{"formula": "clean (110) surface of molybdenum", "case": "N atom (bonded to 2 C and Ta) of intact adsorbed Ta(NtBu)(NEt2)3, surface concentration Γ = 0.65 nm⁻²", "xc": "r2SCAN ΔSCF on r2SCAN+rVV10 geometries", "remark": "not checked against measurements", "core-level N 1s binding-energy shift (relative to N bonded to 2 C and Ta in gaseous Ta(NtBu)(NEt2)3, after adding the adsorbate-free surface's work function) [eV]": -0.27, "initial-state part of the N 1s shift (relative to N bonded to 2 C and Ta in gaseous Ta(NtBu)(NEt2)3, after adding the adsorbate-free surface's work function) [eV]": 1.42, "final-state (screening) part of the N 1s shift (relative to N bonded to 2 C and Ta in gaseous Ta(NtBu)(NEt2)3, after adding the adsorbate-free surface's work function) [eV]": -1.69}
{"formula": "Si3N4 on the polar faces of Al0.25Ga0.75N", "case": "N atom (bonded to 2 Al at 1.90 to 1.96 Å and 2 Ga at 1.92 to 1.95 Å; 2.3 Å from the defect's centre; 5.9 Å into the Al0.25Ga0.75N from the interface at the N face (000-1) of Al0.25Ga0.75N) at interstitial H (charge -1; 4.6 Å into the Al0.25Ga0.75N from the interface at the N face (000-1) of Al0.25Ga0.75N) in a stack", "xc": "r2SCAN ΔSCF on HSE06 geometries", "remark": "atoms' shifts narrowly missed their lab check; one small model of the interface", "N 1s chemical shift relative to the same atom in the absence of the defect [eV]": -0.55}
{"formula": "hydroxylated anatase TiO2(001), with 4.7 terminal OH per nm²", "case": "N atom (in C6H16N2Ti; bonded to 2 C and Ti; one of 2 alike) of the adsorbed product of the step O-H* + O-Ti(NEtMe)3* → (O)2Ti(NEtMe)2* + HNEtMe (earlier: Ti(NEtMe)4 binds at O-H and loses NEtMe as HNEtMe), coverage 0.78 per nm²", "xc": "r2SCAN ΔSCF on r2SCAN+rVV10 geometries", "remark": "not checked against measurements; the real surface's full reconstruction is left out; the product may have lower forms", "core-level N 1s binding-energy shift (relative to N bonded to 2 C and Ti in gaseous Ti(NEtMe)4) [eV]": 0.46, "initial-state part of the N 1s shift (relative to N bonded to 2 C and Ti in gaseous Ti(NEtMe)4) [eV]": 1.46, "final-state (screening) part of the N 1s shift (relative to N bonded to 2 C and Ti in gaseous Ti(NEtMe)4) [eV]": -1.00}
{"formula": "HfZrO4", "sg": "Pc", "case": "N on O's site next to Si on Hf's site, polar orthorhombic phase, Hf and Zr in alternate (001) planes, charge +3, on the O site with 2 Hf at 2.04 to 2.13 Å and 1 Zr at 2.17 Å, atom: N with 2 O at 1.46 to 1.47 Å and 1 Si at 1.81 Å, part of the defect", "xc": "HSE06 ΔSCF on r2SCAN geometries", "remark": "such values missed their lab check", "N 1s BE shift referenced to the nitrogen-on-oxygen defect with charge -1 [eV]": 6.37}